| Formula | Space group | Theory | Result |
|---|---|---|---|
| CdCN2 | R-3m | the study of doping limits (r2SCAN+rVV10, against HSE06's band edges) | n-type doping limit below the conduction band minimum 0.96 eV; E_pin(p-type) − E_VBM 0.35 eV |
| Ba₃Ga₃TaSi₂O₁₄ | No. 150 | the study of doping limits (r2SCAN, against HSE06's band edges) | n-type doping limit below the conduction band minimum 0.66 eV; E_pin(p-type) − E_VBM 1.73 eV |
| CdZnGe2P4 | I-4 | the study of doping limits (r2SCAN, against HSE06's band edges) | n-type doping limit below the conduction band minimum 0.249 eV; E_pin(p-type) − E_VBM 0.13 eV |
| Al₂Te₄O₁₁ | No. 14 | the study of doping limits (r2SCAN, against HSE06's band edges) | n-type doping limit below the conduction band minimum 0.79 eV |
| LaBi2O4I | P4/mmm | the study of doping limits (r2SCAN, against HSE06's band edges) | n-type doping limit below the conduction band minimum -0.03 eV; E_pin(p-type) − E_VBM 0.54 eV |
| ordered Mg₀.₁₂₅Cd₀.₈₇₅Te | No. 216 | the study of doping limits (r2SCAN+rVV10, against HSE06's band edges) | n-type doping limit below the conduction band minimum -0.169 eV; E_pin(p-type) − E_VBM -0.04 eV |
| CaCuSb | No. 194 | the study of doping limits (r2SCAN, against HSE06's band edges) | n-type doping limit below the conduction band minimum 0.47 eV; E_pin(p-type) − E_VBM -1.59 eV; lower of the two doping limits, each measured into the gap from its band edge -1.59 eV |
| BaCaSi | No. 62 | the study of doping limits (r2SCAN, against HSE06's band edges) | n-type doping limit below the conduction band minimum -0.811 eV |
| bismutocolumbite (BiNbO₄) | - | the study of doping limits (r2SCAN, against HSE06's band edges) | n-type doping limit below the conduction band minimum 0.79 eV; E_pin(p-type) − E_VBM 1.38 eV |
| ordered ZnSnSb₀.₅P₁.₅ | No. 5 | the study of doping limits (r2SCAN, against HSE06's band edges) | n-type doping limit below the conduction band minimum 0.13 eV; E_pin(p-type) − E_VBM -0.19 eV |
| stannite CuZn₂InS₄ | - | the study of doping limits (r2SCAN, against HSE06's band edges) | n-type doping limit below the conduction band minimum 0.436 eV; E_pin(p-type) − E_VBM 0.43 eV |
| NaGaTe2 | I4/mcm | the study of doping limits (r2SCAN+rVV10, against HSE06's band edges) | n-type doping limit below the conduction band minimum -0.175 eV; E_pin(p-type) − E_VBM -0.24 eV |
| ordered PbZr₀.₈Ti₀.₂O₃ | No. 8 | the study of doping limits (r2SCAN, against HSE06's band edges) | n-type doping limit below the conduction band minimum 1.29 eV |
| stannite Cu₂CdSiTe₄ | No. 121 | the study of doping limits (r2SCAN+rVV10, against HSE06's band edges) | n-type doping limit below the conduction band minimum 0.773 eV; E_pin(p-type) − E_VBM -0.08 eV |
| trigonal Te | P3121 | the study of doping limits (r2SCAN+rVV10, against HSE06's band edges) | n-type doping limit below the conduction band minimum -0.13 eV; E_pin(p-type) − E_VBM -0.62 eV |
| chalcopyrite LiInSe₂ | No. 122 | the study of doping limits (r2SCAN, against HSE06's band edges) | n-type doping limit below the conduction band minimum -0.16 eV; E_pin(p-type) − E_VBM 0.54 eV |
| ScSbO4 | Cmmm | the study of doping limits (r2SCAN, against HSE06's band edges) | n-type doping limit below the conduction band minimum -0.10 eV; E_pin(p-type) − E_VBM 1.77 eV; lower of the two doping limits, each measured into the gap from its band edge -0.10 eV |
| vacancy-ordered double perovskite Rb₂SnBr₆ | - | the study of doping limits (r2SCAN, against HSE06's band edges) | n-type doping limit below the conduction band minimum -0.58 eV; E_pin(p-type) − E_VBM 0.43 eV; lower of the two doping limits, each measured into the gap from its band edge -0.58 eV |
| LiLaW2O8 | P-1 | the study of doping limits (r2SCAN, against HSE06's band edges) | n-type doping limit below the conduction band minimum 0.63 eV; E_pin(p-type) − E_VBM 2.17 eV |
| AuS₂Br | No. 20 | the study of doping limits (r2SCAN+rVV10, against HSE06's band edges) | n-type doping limit below the conduction band minimum 0.32 eV |
| Ag₃Sn₂Si₃P₆ | No. 217 | the study of doping limits (r2SCAN, against HSE06's band edges) | n-type doping limit below the conduction band minimum 0.16 eV |
| ordered ZnSnSb₁.₅As₀.₅ | No. 5 | the study of doping limits (r2SCAN+rVV10, against HSE06's band edges) | n-type doping limit below the conduction band minimum -0.09 eV; E_pin(p-type) − E_VBM -0.42 eV; lower of the two doping limits, each measured into the gap from its band edge -0.42 eV |
| Y₂TeSe₂ | No. 71 | the study of doping limits (r2SCAN+rVV10, against HSE06's band edges) | n-type doping limit below the conduction band minimum -0.57 eV; E_pin(p-type) − E_VBM 0.59 eV; larger of the n-type and p-type doping limits 0.59 eV |
| PbSnTeSe | No. 160 | the study of doping limits (r2SCAN+rVV10, against HSE06's band edges) | n-type doping limit below the conduction band minimum 0.15 eV; E_pin(p-type) − E_VBM -0.58 eV |